Simulation summary

Within DFT (PBE), the (001) surface of RuO2 (P42/mnm) (6.2 Å film) is found to have a work function of 4.53 eV. In the lab, RuO2 (P42/mnm) shows a work function of 5 eV (approximate, electrode).

Within DFT (PBE), the (010) surface of TaW (Cmmm) (9.2 Å film) is found to have a work function of 4.75 eV.

Within DFT (PBEsol), the (110) facet of CsCl-type CoFe (d_slab = 9.9 Å) is found to have a work function of 4.98 eV.

Within DFT (PBEsol), the (101̄0) facet of rhombohedral nickel carbide (d_slab = 5.2 Å) is found to have a work function of 4.95 eV.

Within DFT-LDA, the (100) facet of Co₂NiSi₆ (I4/mmm, #139) (d_slab = 5.7 Å) is found to have a work function of 5.05 eV.

The (010) facet of TiSi (titanium monosilicide) (Cmmm, #65) (d_slab = 4.1 Å) was studied in DFT (PBEsol), where its work function equals 3.68 eV.

The (110) facet of NbC (niobium carbide) (F4̄3m, #216) (d_slab = 8.5 Å) was studied in DFT-LDA, where its work function equals 4.28 eV. Measurements on NbC (Fm-3m) find a work function of 3.8 eV.

Within DFT (PBEsol), the (0001) facet of hexagonal chromium disilicide (d_slab = 12.7 Å) (remark: doubtful) is found to have a work function of 4.31 eV. Experiment gives CrSi2 (P6222) a work function of 3.7 eV.